Calculated properties

According to r²SCAN, self-trapped holes (a peroxide at charge +2) in amorphous InGaZnO4 (cooled at 270 K/ps) (on atoms within a few Å of an O site at the top of the valence band, originally bonded to Zn at 1.95 Å, In at 2.10 Å, Ga at 2.12 Å, Ga at 2.13 Å) (remark: a learned potential made the glass; not checked against measurements, and a related check on crystals missed; a single hole may be bound too weakly; one site in one model; includes a lasting rearrangement of the glass; the holes would rather be in the valence band) has a transition level ε(2+/+) measured down from the CBM of 1.79 eV and a transition level ε(2+/+) measured from the VBM of -0.46 eV.
At the HSE06 (relaxed in HSE06) level, O interstitial in amorphous Ga-Zn-O (Ga:Zn = 5:1) (at a site where it rests at charge 0 as a peroxide ion, with O bonded to Ga at 1.93 Å, Ga at 1.95 Å, and O bonded to Ga at 2.02 Å, Ga at 2.04 Å) (remark: a learned potential made the glass; not checked against measurements, and a related check on crystals missed; one site in one model; includes a lasting rearrangement of the glass) shows a transition level ε(0/-) measured down from the CBM of 1.49 eV, a transition level ε(-/2-) measured down from the CBM of 2.06 eV, a transition level ε(0/2-) measured from the VBM of 1.59 eV, a transition level ε(0/-) measured from the VBM of 1.88 eV and a transition level ε(-/2-) measured from the VBM of 1.31 eV.
According to r²SCAN, a-InGaZnO (In:Ga:Zn = 3:1:2) with one O atom replaced by N (at an O site originally bonded to In at 2.08 Å, In at 2.09 Å, In at 2.12 Å) (remark: a learned potential made the glass; not checked against measurements, and a related check on crystals missed; a single hole may be bound too weakly; one site in one model) has a transition level ε(+/0) measured down from the CBM of 0.85 eV and a transition level ε(+/0) measured from the VBM of 0.22 eV.
According to HSE, vacant O site in amorphous Ga–Zn oxide (Ga:Zn = 1:1) (162-atom sample no. 3) (remark: a learned potential made the glass; not checked against measurements; the RPA puts such levels lower in energy) has a defect level +2/0 below EC (positive = below the CBM), with each charge state at its minimum-energy site of 0.17 eV.